Crystal	Symmetry	Theory	Result
Ba2SbSe3	Immm	r²SCAN+rVV10	absorptive part of the interband relative permittivity at 0.5 eV 0.77; absorptive part of the interband relative permittivity at 0.75 eV 4.8; absorptive part of the interband relative permittivity at 1 eV 20; absorptive part of the interband relative permittivity at 1.25 eV 8.6; absorptive part of the interband relative permittivity at 1.5 eV 4.5; absorptive part of the interband relative permittivity at 2 eV 2.4
Na3Y(CO3)3	Ama2	r²SCAN	mh* (∥ a) 2.0 mₑ; c-axis hole effective mass 5.3 mₑ; hole eff. mass (b direction) 7.2 mₑ